DFT results

AlH on η2-CuAl(001) with mixed Al/Cu termination (cell axes ordered b < c < a) | rev-vdW-DF2 | shortest Al(adsorbate)–Al(surface) bond length: 2.60 Å | nearest-neighbour Al_ads–Cu_surf distance: 2.73 Å | nearest-neighbour H_ads–Al_surf distance: 1.76 Å | Al–H bond length in the adsorbate: 1.76 Å
ferroelectric LiTaO3 (R3c), Fe on Li's site | DD-RSH-CAM | Fe–O nearest-neighbour bond length for charge +4: 1.90 Å | Fe displacement from the ideal lattice site, charge state +4: 0.13 Å | Fe–O nearest-neighbour bond length for charge +3: 1.91 Å | Fe displacement from the ideal lattice site, charge state +3: 0.13 Å | Fe–O nearest-neighbour bond length for charge +2: 1.98 Å | Fe displacement from the ideal lattice site, charge state +2: 0.13 Å
bare m-HfO2(001) surface, surface Hf atom (bonded to 5 O, and to P of the adsorbate; 0.9 Å below the adsorbate-free surface's top heavy atom) beside intact adsorbed PH3, coverage 0.95 per nm² | r2SCAN+rVV10 (remark: the surface is metastable, as it has a lower form) | shortest Hf–O bond: 1.98 Å | distance from Hf to its farthest bonded O neighbor: 2.29 Å | d(Hf–P_ads): 2.83 Å
amorphous Ga-Zn mixed oxide with a molar Ga-to-Zn ratio of 5:1, Zn atom (neighbours O at 1.90, 1.96, 1.98 and 2.06 Å; nearest metal Zn at 3.00 Å; 2.45 Å from the defect) at an O vacancy with two H 3.8 and 4.0 Å away (charge +1; as unbonded H and H on metal; the missing O was bonded to 3 Ga; the metals nearest to the vacant site are Ga at 1.7 Å, Ga at 2.1 Å, Ga at 2.5 Å, Ga at 3.0 Å and Ga at 3.4 Å) | DFT (r2SCAN) (remark: a learned potential made the glass; this form is never the stable one in HSE06) | N_s↑ − N_s↓ in the atom's PAW sphere: -0.004 electrons | p-electron spin moment of the atom within its PAW sphere: -0.003 electrons | d-projected spin population within the atomic PAW sphere: 0.005 electrons